First-principles data

Hf2Sn3Se10 (space group P-3m1) by rev-vdW-DF2 → cell volume per atom 25.8 Å³ per atom